crystal & space group & case & theory & remark & result \\
\hline
crystalline GaAs (F-43m) containing 6.25 B_Ga impurities per hundred Ga sites (1.4×10²¹ cm⁻³) & - & neutral dopants in a periodic supercell, undoped r2SCAN lattice parameters, without SOC & DFT (r2SCAN) & not checked against measurements & number of free carriers per dopant in the host's bands 0.00 \\
lone antimony atom on a free-standing one-layer 1H-TaS₂ membrane with one vacant S column (two S atoms missing) & - & where the atom settles on the sheet & rev-vdW-DF2 & the same calculation in r2SCAN+rVV10 missed its lab check & distance from the sheet's mid-plane 2.35 Å \\
a-InGaZnO (In:Ga:Zn = 1:2:1) & - & In atom (with a share of the trapped electrons; neighbours O at 2.07, 2.11, 2.20, 2.23 and 2.32 Å; nearest metal In at 2.76 Å; 2.04 Å from the defect) at an O vacancy (charge 0; the missing O was bonded to 3 In; nearest metals In at 1.8 Å, In at 2.0 Å, In at 2.6 Å, Ga at 3.4 Å and Ga at 4.0 Å) & DFT (r2SCAN) & not checked against measurements; a learned potential made the glass; includes a lasting rearrangement of the glass; with the core hole its sign may differ & initial-state In 1s binding-energy shift (relative to its element's mean in the defect-free film) -0.50 eV; initial-state In 1s binding-energy shift (relative to the same atom without the defect) 0.32 eV \\
reaction MoCp(CO)2(NO)* → Mo(CO)2(NO)* + (Cp)* on Mo(321) precovered with 1.8 (Cp) per nm² & - & simulation cell of 1.67 nm² in the surface plane & rev-vdW-DF2 & this method missed its lab check on clean surfaces' barriers; an adsorbed state may be short-lived; the barrier may be far too high, as the path may not begin at the reactant's lowest pose & activation barrier from the adsorbed reactant 1.53 eV \\
amorphous InGaZnO₄ with a low mass density of 4.75 g cm⁻³ & - & O atom (bonded to 1 In and 2 Ga; 3.49 Å from the defect) at interstitial H (charge +1; as a hydroxyl; nearest metals Ga at 2.6 Å, In at 2.8 Å, Ga at 2.9 Å, Zn at 3.0 Å and Zn at 3.4 Å) & LAK on r2SCAN geometries & such values missed their lab check; a learned potential made the glass & quadrupole coupling C_Q of ¹⁷O 4.56 MHz \\
antipolar orthorhombic (Pbca) ZrO2 with Y on 6.25% of the cation sites and F on 3.12% of the anion sites & - & stress-free, one quasi-random Zr30Y2O62F2 cell & DFT (r2SCAN) & not checked against measurements & energy relative to the polar Pca21 phase -7.6 meV per formula unit \\
surface decomposition of CH₃* to CH₂* + H* on the Si termination of CoSi₂(111) & - & - & r2SCAN+rVV10//rev-vdW-DF2 & the same calculation in rev-vdW-DF2 missed its lab check & activation barrier from the adsorbed reactant 0.67 eV \\
tetragonal perovskite BaTiO₃ & - & antimony substitutional on titanium & r2SCAN with HSE06 band edges + a hydrogenic model with r2SCAN's band mass & the perfect host is probably unstable at 0 K; the host's gap is unsure; this method missed its lab check & transition level above valence band (+1/0) 3.31 eV; transition level below conduction band (+1/0) 0.00 eV \\
low quartz (SiO₂) & - & defect pair of a carbon substitutional on silicon and a gallium substitutional on silicon, charge 0, spin 1/2, about C1 symmetry, nucleus: Si with 4 O at 1.60 to 1.66 Å, 1.66 Å from the atom with the most spin & hybrid DFT (HSE06) & the isotropic part lacks core polarization & isotropic ²⁹Si hyperfine coupling a 40.0 MHz; axial ²⁹Si hyperfine coupling b (A∥ = a + 2b) -0.93 MHz \\
gaseous ZnH(NiPr2) & - & name: (diisopropylamido)hydridozinc & ωB97X-D3(BJ) & - & Hirshfeld charge on the Zn atom 0.40 e; Hirshfeld charge on the lone H on the central Zn -0.17 e; Hirshfeld charge on the diisopropylamido ligand -0.23 e \\
single Na atom on freestanding 1H-MoSe₂ monolayer with one Se vacancy in the top Se layer & - & as-landed position, atom supplied from below & r2SCAN+rVV10 & this method missed its lab check & height above the sheet's mid-plane -3.73 Å \\
bare W(110) surface & - & ordered monolayer of the thiol C2H6S (R-SH → RS* + ½ H2, R = ethyl), molecules packed at 4.72 per nm², 1 to a cell & r2SCAN+rVV10 on rev-vdW-DF2 geometries & this kind of calculation missed its lab check; such changes were mostly too negative & change in work function on coating -2.25 eV \\
Se-doped ZnO (P63mc, 1.39% of O sites substituted, 5.9×10²⁰ cm⁻³) & - & neutral dopants in a periodic supercell, undoped r2SCAN lattice parameters, without SOC & LAK on r2SCAN geometries & not checked against measurements & number of free carriers per dopant in the host's bands 0.00 \\
CuAu-ordered GaAlAs2 & P-4m2 & Li on Ga's site, an ordered alloy & DD-RSH-CAM & may be too deep & transition level above valence band (0/-1) 0.33 eV; transition level below conduction band (0/-1) 1.70 eV; transition level above valence band (-1/-2) 0.58 eV; transition level below conduction band (-1/-2) 1.45 eV \\
fluorinated β-Ga₂O₃(010) with 11.6 F/nm² & - & ligand transfer F* + SiHCl(CH3)2 → Cl* + SiHF(CH3)2, which hands Cl to a top Ga atom (originally bonded to 3 F and 2 O), lateral cell area of 1.37 nm² & r2SCAN+rVV10 & the ligand ends on another atom; the surface is metastable, as it has a lower form & Cl-Ga distance in the product between the atoms that were meant to bond 3.57 Å \\
amorphous HfO₂ with 6.7 OH/nm² & - & methanesulfonic acid adsorbed, lateral cell area: 1.19 nm² & rev-vdW-DF2//r2SCAN+rVV10 & not checked against measurements; one patch of a glass that a learned potential made & molecular adsorption energy (negative if bound) -1.04 eV \\
a-Si₃N₄ with 4.3 NH₂/nm² and 4.3 NH/nm² & - & reaction [C5H7O2]* + HfCpCl3 → Cl* + [C5H7O2]Hf(C5H5)Cl2 (HfCpCl3 = trichloro(cyclopentadienyl)hafnium) at a full inhibitor layer of acetylacetone (enol) (bound by Hacac + NH2* → C5H7O2* + NH3; 3.4 per nm²), lateral cell area: 1.16 nm² & ωB97M-V//r2SCAN+rVV10 & not checked against measurements; from a constrained structure, not a true saddle; its edge-sharing tetrahedra may be unusually reactive; one patch of a glass that a learned potential made; the slab has a lower form & transition-state energy (relative to the separated reactants) 3.07 eV; activation barrier (from the adsorbed state) 4.25 eV \\
hexagonal CdSe & - & carbon interstitial & r2SCAN+rVV10 & the spin is unsure; a lower state may be missing & local moment on the C atom (charge 0, in its PAW sphere) 0.63 μB \\
3-atom Ir cluster on TiN(111) capped by 1 ML O occupying the N sites of the following layer & - & lowest-energy structure found, unreacted with the surface & RPBE & the same calculation in r2SCAN+rVV10 missed its lab check; rests on an intact structure that is metastable against reacting with the surface; a cluster changed between flat and heaped in this method; the flat form may be barely stable, or a saddle; an idealized termination & binding energy per atom against isolated adatoms (positive if bound) 2.20 eV; energy per atom relative to the bulk metal 3.43 eV; binding energy per atom against free atoms (positive if bound) 3.10 eV \\
Ag on W's site in amorphous W36Si14N50 & - & mean over sites & PBEsol on r2SCAN geometries & not checked against measurements; a learned potential made the glass; the glass settled further at some sites & substitution energy (against bulk Ag and bulk W) 1.37 eV \\
an isolated pair of neutral Ni and Xe atoms & - & lowest electronic state found, relative to the separate atoms & scalar-relativistic r2SCAN & not checked against measurements & interaction energy (2.2 Å apart) 0.621 eV; interaction energy (2.4 Å apart) 0.154 eV; interaction energy (2.6 Å apart) 0.003 eV; interaction energy (2.8 Å apart) -0.038 eV \\
the gas-phase ion-pair formation e⁻ + C4H2 → CHCC⁺ + CH⁻ + e⁻ & - & parent molecule: butadiyne & CCSD(T)//ωB97X-D3(BJ) & not checked against measurements & thermochemical threshold energy at 0 K 16.58 eV \\
amorphous Al₂O₃ with 7.2 OH/nm² & - & reaction O-H* + PH3 → O-PH2* + H2, in-plane cell area 1.11 nm², pressure of the gas 10 Pa & transition-state theory on r2SCAN+rVV10 & this method missed its lab check on sticking probabilities; includes a surface proton's move; one patch of a glass that a learned potential made; other bonds change too; the slab has a lower form & log10 of the net rate per site in s⁻¹, ignoring competing reactions (150 °C) -21.5; log10 of the net rate per site in s⁻¹, ignoring competing reactions (250 °C) -17.3; log10 of the net rate per site in s⁻¹, ignoring competing reactions (350 °C) -14.4; log10 of the net rate per site in s⁻¹, ignoring competing reactions (450 °C) -12.3 \\
gaseous VOBr & - & name: bromooxovanadium & ωB97M-V//ωB97X-D3(BJ) & - & V 4s share of the extra electron's orbital in the relaxed anion 51 %; V 3d share of the extra electron's orbital in the relaxed anion 30 %; O 2p share of the extra electron's orbital in the relaxed anion 9 %; share of the extra electron's orbital in the relaxed anion that lies outside the free atoms' occupied shells 9 %; root-mean-square radius of the extra electron's orbital in the relaxed anion 1.8 Å \\
SiO₂ on Si₀.₇₅Ge₀.₂₅(110) biaxially strained to the Si lattice constant & - & Si atom (bonded to 1 O at 1.65 Å, 2 Si at 2.34 to 2.38 Å and 1 Ge at 2.41 Å; 1.0 Å into the Si0.75Ge0.25 from the interface) in a stack & PBEsol ΔSCF on HSE06 geometries & atoms' shifts narrowly missed their lab check; one small model of the interface; the frozen core made Si's shifts 12% too large in test molecules & core-level Si 2p binding-energy shift (relative to the mean line inside the Si0.75Ge0.25) 0.74 eV; initial-state part of the Si 2p shift (relative to the mean line inside the Si0.75Ge0.25) 0.40 eV; final-state (screening) part of the Si 2p shift (relative to the mean line inside the Si0.75Ge0.25) 0.34 eV \\
gaseous CH2ClBr & - & name: bromochloromethane & PBE0-D3(BJ)//ωB97X-D3(BJ) & not checked against measurements & adiabatic electron affinity (the anion is in loosely held pieces) 0.94 eV \\
reaction Co(iPr-dad)2(g) + SiHCl3(g) → CoSi(s) + 2 CH3CN(g) + C2H4(g) + 5 C2H2(g) + 2 H2(g) + 3 HCl(g) + 2 NH3(g) & - & iPr-dad: 1,4-diisopropyl-1,4-diazabutadiene & rev-vdW-DF2 & this method missed its lab check, putting depositions too far uphill & electronic reaction energy 16.68 eV; reaction free energy with each gas at 1 bar (200 °C) 5.61 eV; reaction free energy with each gas at 1 bar (300 °C) 3.61 eV; reaction free energy with each gas at 1 bar (400 °C) 1.60 eV \\
the gas-phase reaction SnMe(OMe)3 → Sn(OMe)3 + Me & - & - & PBE0-D3(BJ) & - & bond dissociation enthalpy at 298 K 272.0 kJ/mol; reaction entropy at 298 K and 1 bar 164 J/(mol K) \\
Si(100)-(2×1), with one Cl on each dimer atom & - & reacted AlMe2(OiPr) (split into C4H10AlClO (with Cl from the slab, with no bond to the surface) and CH3 (on Si)), coverage 0.85 per nm² & r2SCAN on r2SCAN+rVV10 geometries & other products may be lower & shift of the vacuum level by the adsorbate (relative to the adsorbate-free surface) -0.12 eV \\
Li/V co-doped rocksalt AlN with 16.7% Li and 16.7% V on the cation sites & - & zero external stress, random alloy modelled by one Al₃₂Li₈V₈N₄₈ SQS & r2SCAN+rVV10 & - & effective coordination number of N 5.6; mean bond length of N 2.010 Å \\
t-Hf₀.₅Zr₀.₅O₂:Al (P42/nmc) with 6.25% Al on the cation sublattice and 1.56% charge-compensating V_O on the O sublattice & - & in-plane cell vectors of the polar phase's (001) plane scaled by -1% biaxial strain, own orientation of lowest energy, one special quasi-random Hf₁₅Zr₁₅Al₂O₆₃ cell & DFT (LDA) & the same calculation in r2SCAN+rVV10 missed its lab check & energy relative to the polar Pca21 film 5.3 meV per formula unit \\
CH3CCH adsorbed on Ir(111) & - & - & rev-vdW-DF2 & - & zero-point energy change on adsorption 0.07 eV; net Bader charge on the adsorbate -0.23 e; work function change on adsorption (one adsorbate per 1.03 nm²) -0.67 eV; highest harmonic wavenumber of the adsorbate 3015 cm-1 \\